Simulation summary

## orthorhombic perovskite ScVO3, (001) surface plane, O termination above 2 O and Sc, from the bulk band edges
r2SCAN+U results
IP: 4.43 eV

## orthorhombic CsLuCdTe3 [Cmcm], (011) surface plane, Cd termination above Te, from the bulk band edges
HSE results
IP: 4.91 eV

## trigonal YAl3Cl12 [P3112], (10-10) surface plane, 2 Cl termination above 2 Al, 4 Cl, 2 Cl, Y (out of YCl2) and 4 Cl, from the bulk band edges
HSE results
IP: 9.51 eV

## cubic Rb2KFeF6, (100) surface plane, F termination above 2 Rb, from the bulk band edges
HSE results
IP: 7.63 eV

## tetragonal Ba2YFe3O8 [P4/mmm], (101) surface plane, O termination above YFeO, from the bulk band edges
r2SCAN+U results
IP: 4.42 eV

## RbCaBr3 [Pnma], (010) surface, ending in half a plane of RbBr over Br, from the bulk band edges
r2SCAN+rVV10 results
IP: 6.65 eV

## orthorhombic strontium magnesium tetrafluoride [Cmc21], (100) surface plane, SrMgF4 termination above SrMgF4, from the bulk band edges
HSE results
IP: 8.96 eV

## triclinic AsS2 [P-1], (010) surface plane, S termination above S and As, from the bulk band edges
HSE results
IP: 6.09 eV

## monoclinic As5Te7I [Cm], (20-1) surface plane, Te termination above Te and As, from the bulk band edges
HSE results
IP: 4.77 eV

## monoclinic nickel(II) pyrovanadate [C2/m], (010) surface plane, Ni termination above 2 O, from the bulk band edges
r2SCAN+U results
IP: 7.21 eV

## orthorhombic CoGeTe [Pbca], (001) surface plane, Te termination above Co, from the bulk band edges
HSE results
IP: 5.14 eV

## orthorhombic ordered Cd0.25Zn0.75O [Pmn21], (100) surface plane, O termination above 2 Zn, from the bulk band edges
r²SCAN results
IP: 6.42 eV

## monoclinic FeRuO4 [P21/c], (11-1) surface plane, O termination above FeRuO2, from the bulk band edges
r²SCAN results
IP: 6.60 eV

## rhombohedral chromic sulfide [R-3], (0001) surface plane, a half layer of Cr termination above 3 S, from the bulk band edges
r²SCAN results
IP: 5.10 eV

## tetragonal Be2SnGeP4 [I-4], (001) surface plane, a half layer of P termination above BeGe, from the bulk band edges
r²SCAN results
IP: 5.65 eV

## tetragonal Cu2MgGeTe4 [I-42m], (110) surface plane, MgGeTe2 termination above Te, from the bulk band edges
HSE results
IP: 5.46 eV